{"compound": "the reaction HCOOH* → CHOH* + O* on Ir(111) precovered with 7.8 CO per nm²", "system": "1.03 nm² cell", "method": "RPBE//rev-vdW-DF2", "remark": "the barrier may be too high, as the path starts above the reactants' lowest state; the layer rearranges into a higher form than its reference, and a lower one may exist; the reactant is unbound in this method, so this means little", "activation barrier relative to the adsorbed reactant [eV]": 1.72}
{"compound": "bond scission CH3CH(CH3)OH* → CH3C(CH3)OH* + H* on Mo(110) bearing 1.1 coadsorbed toluene per nm²", "system": "cell cross-section 1.75 nm^2", "method": "r2SCAN+rVV10//rev-vdW-DF2", "remark": "the same calculation in rev-vdW-DF2 missed its lab check on clean surfaces' barriers", "activation barrier relative to the adsorbed reactant [eV]": 0.87}
{"compound": "decomposition step of surface-bound cyclic C(O)CCH2CHCHCCHCH to cyclic C(O)CCHCHCHCCHCH plus adsorbed H on Rh(100)", "method": "r2SCAN+rVV10//rev-vdW-DF2", "remark": "the same calculation in rev-vdW-DF2 missed its lab check", "activation barrier relative to the adsorbed reactant [eV]": 0.81}
{"compound": "the reaction Ru(cymene)(chd)* → Ru(cyclo[CH2CHCHCHCHCH])(cymene)* + H* on Ru(0001) precovered with 5.0 O per nm²", "system": "1.59 nm² cell, chd: 1,3-cyclohexadiene, cymene: p-cymene", "method": "r2SCAN+rVV10//rev-vdW-DF2", "remark": "the same calculation in rev-vdW-DF2 missed its lab check on clean surfaces' barriers", "activation barrier relative to the adsorbed reactant [eV]": 0.83, "transition-state destabilization relative to the clean surface, both energies referenced to the gas (positive = less stable) [eV]": 0.46}